PtCoFe (C2/m), +3% biaxial strain parallel to (100) | LDA | total magnetic moment per atom: 1.57 Bohr magnetons per atom
Ba2FeTaO6 (barium iron tantalate) (P4/mmm) | MS2 (remark: not the ground state) | total magnetic moment per atom: 0.46 Bohr magnetons per atom
BiMnNa (P4/nmm), +0.75% biaxial strain parallel to (110) | LDA | total magnetic moment per atom: 0.00 Bohr magnetons per atom
CoFeLu2C2 (Pmmm), biaxially strained by +2.4% in the (100) plane, cell otherwise fixed | PBEsol | total magnetic moment per atom: 0.27 Bohr magnetons per atom
Heusler MnNi2Ge (Fm-3m) | PBEsol | total magnetic moment per atom: 0.94 Bohr magnetons per atom
Sn3VS7Se (P3m1), biaxially strained by +2% in the (0001) plane, cell otherwise fixed | rev-vdW-DF2 | total magnetic moment per atom: 0.08 Bohr magnetons per atom
AlCr4CuTe8 (F-43m), under uniaxial strain of -2.4% in the [110] direction | PBE | total magnetic moment per atom: 0.85 Bohr magnetons per atom
CrVO4 (chromium vanadate) (Cmmm) | PBE | total magnetic moment per atom: 0.50 Bohr magnetons per atom
GdPtHgAg (F-43m) | r2SCAN | total magnetic moment per atom: 1.83 Bohr magnetons per atom
NiPtFe (P3m1), biaxially strained by -1.5% in the (0001) plane, cell otherwise fixed | WC | total magnetic moment per atom: 1.22 Bohr magnetons per atom
EuPtAlGe2 (Imm2) | optB86b-vdW+U | total magnetic moment per atom: 1.40 Bohr magnetons per atom
HfZrMo2O8 (C222) | HSEsol | total magnetic moment per atom: 0.33 Bohr magnetons per atom